Crystal  Space group  System  Method  Remark  Result
Ti5Co3  P4/mmm  at 6 GPa  LDA  doubtful: the result may owe much to the strain of another method's geometry  spin polarization near the Fermi level 0.08 %; maximum spin magnetic moment on a single atom 0.168 μB
Mg4LaIn3  P4/mmm  -  r2SCAN+SOC  -  density of states within about 0.2 eV of the Fermi energy 0.361 states/eV per atom
Ag2IrBr6  Fm-3m  -  LDA  -  computed E_gap 0.00 eV
YGaN2  No. 12  -  LDA  -  computed direct band gap 1.695 eV
MgGe2  No. 166  -  MS-B86bl  -  density of states within about 0.2 eV of the Fermi energy 0.258 states/eV per atom; mean Fermi velocity ⟨vF⟩ 7.819 10⁵ m/s
Au8Mg3  No. 12  -  r2SCAN  -  Debye temperature ΘD from the average sound velocity 199.7 K
Ti2Mn2Ir2AlGe  P-4m2  -  PBEsol  -  unit-cell parameter a 4.205 Å; cell parameter along the c axis 5.945 Å; density ρ 10.89 g/cm3; avg. NN distance rNN 2.566 Å
CaMgGe  No. 189  -  HSE06  -  computed E_gap 0.32 eV
BaPtNiAl5  No. 44  -  BEEF-vdW  -  cell volume per atom 19.3 Å³ per atom
Ta2W2Co  No. 139  -  r2SCAN  not the ground state  cell volume per atom 15.8 Å³ per atom
Na2Pt4SeS5  No. 8  -  HSE06  -  computed direct band gap 1.919 eV
Ge5S2Se8  C2/m  -  rev-vdW-DF2  -  cell volume per atom 22.4 Å³ per atom
Cu5Sn  No. 12  -  r2SCAN  -  density of states within about 0.2 eV of the Fermi energy 0.256 states/eV per atom
YScAlIn3Te6  No. 1  -  r2SCAN  -  E_f -0.81 eV per atom
TiMnRhGe  No. 216  -  LDA  -  longitudinal acoustic velocity (polycrystalline average) 6.535 km/s; transverse sound velocity vt of the polycrystalline aggregate 3.475 km/s; Debye temperature ΘD from the average sound velocity 497.0 K
Hf4RhCu  Cmmm  -  r2SCAN  -  reflectance R at λ = 589 nm 55.91 %; optical extinction coefficient at a wavelength of 589 nm 3.391; refractive index at 193 nm 1.497